First-principles data

WC run on InSc3YN5 (space group Imm2, No. 44) (remark: doubtful: it includes the strain energy of another functional's geometry) finished: energy of formation = -1.53 eV per atom
PET-OMat-S (machine-learned potential) run on ordered Sn0.25Si0.75S2 (space group C2, No. 5), [010], [001] shear strain component = +3.6% finished: energy relative to the unstrained cell = 2.306 meV/atom, shear stress = 0.827 GPa
PET-OMAD-S (machine-learned potential) run on NaMg14Nb (space group P-6m2), -1.5% biaxial strain in the (11-20) plane finished: volume = 21.6 Å³ per atom
PBE+D3(BJ) run on NiAs-type MoN (space group P63/mmc) finished: lattice constant a = 2.829 Å, lattice constant c = 5.658 Å, density = 9.313 g/cm³, mean distance to the nearest neighbour = 2.161 Å, shortest distance from Mo to another atom = 2.161 Å [expt.: MoN (hexagonal): density = 9.18 g/cm³ (theoretical density)]
r2SCAN run on Hf3ZrN2 (space group Amm2), at 20 GPa finished: longest distance from Zr to its first shell of neighbours = 2.220 Å, change in volume = -7.988 %
PBEsol run on Mo5TaN6 (space group C2/m, No. 12), under an applied pressure of 2 GPa finished: density of states within about 0.4 eV of the Fermi level = 0.429 states/eV per atom
r2SCAN run on ordered Ga0.5Al0.5Ni (space group Fm-3m, No. 225) finished: volume = 11.8 Å³ per atom
LDA run on CdSn5S6 (space group Cmm2) finished: calculated band gap = 0.00 eV
PET-OMat-S+D3(BJ) (machine-learned potential) run on Cs3LiGe4 (space group Pnma) finished: bulk modulus = 15 GPa
HSE06@PBE run on AuLa4LiO8 (space group Cmmm, No. 65), uniaxial strain ε = +4.5% along [001] finished: calculated band gap = 3.35 eV
PBE run on Pb2SbI (space group P3m1, No. 156) finished: volume = 42.2 Å³ per atom
LDA run on ordered BaTe0.25Se0.75 (space group Pm-3m, No. 221) (remark: without LO-TO splitting) finished: top optical phonon = 142 cm⁻¹